Calculated properties

When thermal ALD of Ru on Ru(0001) using RuH2(PF3)4 and O2 (doses: 10 Pa for 2 s then 100 Pa for 10 s, with 5 s purges) is calculated with a mean-field microkinetic model on rev-vdW-DF2 (worse than guessing on published processes) (remark: this model missed its lab check; unlimited, CVD-like growth from an endless supply of gas, with solid RuO2 favoured; not yet steady), the net Ru atom uptake per ALD cycle at 100 °C is 0.16 atoms/nm² and the net Ru atom uptake per ALD cycle at 200 °C is 0.26 atoms/nm².